First-principles data

[r²SCAN] Mn5B2As in No. 140: energy above competing phases = 79 meV/atom, states at Fermi level = 0.60 per eV per atom
[r²SCAN+rVV10] B2AsP in No. 122: density = 4.21 g/cm³, energy above competing phases = 9 meV/atom, cohesive energy = 5.11 eV/atom